Simulation summary

- Co2 Cr1 Fe3 O24 P6 (R3): r²SCAN+U electron density-of-states effective mass 8.1 m_e, effective density of states for electrons at room temperature 5.8e+20 per cm³, ΔE to next CB (same spin) 0.01 eV, exchange splitting between the conduction band minima of the two spin channels 2.15 eV, hole eff. mass 8.8 m_e, density of states effective mass of holes 5.5 m_e
- Sr2MgPd3Al4 (P-4m2): DFT (r2SCAN) free-carrier plasma frequency 5.05 eV, Fermi-surface rms average of v_F 5.83 ×10⁵ m/s, figure of merit ρ_0λ 11.6 ×10⁻¹⁶ Ω m², plasma frequency along the direction where it is lowest 3.63 eV, largest principal plasma frequency 5.63 eV, ρλ along the most favorable axis 9.31 ×10⁻¹⁶ Ω m²
- Br4 Cs1 Ga1 Mg1 (P21/m): r²SCAN+rVV10 convex hull distance ΔE_hull 109 meV atom⁻¹, cohesive energy 3.10 eV per atom, ρ_calc 3.85 g/cm3
- Sr2NpVO6 (P21/c): DFT (r2SCAN) formation enthalpy -3.18 eV per atom